DFT results

Compound; Symmetry; Case; Functional; Remark; Result
Ca5Sn3H; No. 69; Sr_{Ca} center (4-fold site), 1 in 20; DFT (r2SCAN); -; density of electronic states g(E) within roughly 0.4 eV on either side of the Fermi level 0.449 states/eV per atom
MgLaAgIn; No. 216; -; hybrid DFT (HSE06); -; density of electronic states g(E) within roughly 0.4 eV on either side of the Fermi level 0.348 states/eV per atom
Nb6RuIn; No. 200; -; MS-B86bl; -; density of electronic states g(E) within roughly 0.4 eV on either side of the Fermi level 0.764 states/eV per atom
Co3Ga3Ge; No. 166; -; DFT (r2SCAN); -; "density of electronic states g(E) within roughly 0.4 eV on either side of the Fermi level 0.398 states/eV per atom; spin polarization around the Fermi energy 11.45 %; maximum site-projected spin moment 0.592 μ_B"
Ba2SrAu3Zn6Ga3; No. 42; -; hybrid DFT (HSE06); -; density of electronic states g(E) within roughly 0.4 eV on either side of the Fermi level 0.405 states/eV per atom
Mg9In2Sn; No. 123; Cd_{Mg} center (site 1 of 4), 1 in 36; DFT (r2SCAN); -; density of electronic states g(E) within roughly 0.4 eV on either side of the Fermi level 0.377 states/eV per atom
CrFeCo2; No. 119; -; DFT-PBEsol; doubtful; "density of electronic states g(E) within roughly 0.4 eV on either side of the Fermi level 1.220 states/eV per atom; spin polarization around the Fermi energy -22.17 %; maximum site-projected spin moment 1.832 μ_B"
In4SSe2Te3; No. 8; -; SOGGA; -; density of electronic states g(E) within roughly 0.4 eV on either side of the Fermi level 0.190 states/eV per atom
SnGe; No. 2; -; rev-vdW-DF2; -; density of electronic states g(E) within roughly 0.4 eV on either side of the Fermi level 0.078 states/eV per atom
MgPd14In; P4/mmm; neutral O interstitial, 32-atom cell; DFT (r2SCAN); -; density of electronic states g(E) within roughly 0.4 eV on either side of the Fermi level 1.117 states/eV per atom
CrPd14Ga; No. 123; V_{Pd}^0 center (site 1 of 5), 32-atom cell; DFT-PBEsol; -; "density of electronic states g(E) within roughly 0.4 eV on either side of the Fermi level 1.220 states/eV per atom; spin polarization around the Fermi energy 15.89 %; maximum site-projected spin moment 2.724 μ_B"
La4PtSeS2; No. 10; V_{S}^0 center (site 2 of 2), 32-atom cell; r2SCAN+D3(BJ)+SOC; -; density of electronic states g(E) within roughly 0.4 eV on either side of the Fermi level 0.733 states/eV per atom
BaPdGa6; No. 123; Ga_{Pd}^0 center, 32-atom cell; DFT-PBEsol; -; density of electronic states g(E) within roughly 0.4 eV on either side of the Fermi level 0.280 states/eV per atom
Ge2BiInTe5; No. 156; Al_{In} center, 1 in 4; hybrid DFT (HSE06); -; density of electronic states g(E) within roughly 0.4 eV on either side of the Fermi level 0.223 states/eV per atom
Pt3Ag2; No. 1; -; MS-B86bl; -; density of electronic states g(E) within roughly 0.4 eV on either side of the Fermi level 0.862 states/eV per atom
Ag6InAu; No. 123; -; optB88-vdW; -; density of electronic states g(E) within roughly 0.4 eV on either side of the Fermi level 0.281 states/eV per atom
TaNbW2S8; No. 187; -; rVV10; -; density of electronic states g(E) within roughly 0.4 eV on either side of the Fermi level 0.373 states/eV per atom
NaPt3O4; No. 223; P_{O} center, 1 in 16; HISS; -; density of electronic states g(E) within roughly 0.4 eV on either side of the Fermi level 0.140 states/eV per atom
Ti4InN; No. 11; Cd_{In} center, 1 in 4; BEEF-vdW; -; density of electronic states g(E) within roughly 0.4 eV on either side of the Fermi level 0.910 states/eV per atom
Ta2NbFe9; R-3m; neutral Fe vacancy (site 2 of 3), 36-atom cell; DFT-PBEsol; -; "density of electronic states g(E) within roughly 0.4 eV on either side of the Fermi level 1.243 states/eV per atom; spin polarization around the Fermi energy -7.19 %; total magnetic moment per cell 22.89 μ_B; maximum site-projected spin moment 1.536 μ_B"
Ti3TaGa2C2; No. 156; N_{C} center (next to 6 Ti), 1 in 8; r2SCAN+SOC; -; density of electronic states g(E) within roughly 0.4 eV on either side of the Fermi level 0.315 states/eV per atom
Cu3AsSe4; P-43m; Sb substituting for As, 1 in 8; optB88-vdW; -; density of electronic states g(E) within roughly 0.4 eV on either side of the Fermi level 0.450 states/eV per atom
AuSb; Pnma; -; HISS; -; density of electronic states g(E) within roughly 0.4 eV on either side of the Fermi level 0.298 states/eV per atom
SrCa3Au4; No. 123; V_{Ca}^0 center (site 2 of 3), 32-atom cell; hybrid DFT (HSE06); -; density of electronic states g(E) within roughly 0.4 eV on either side of the Fermi level 0.531 states/eV per atom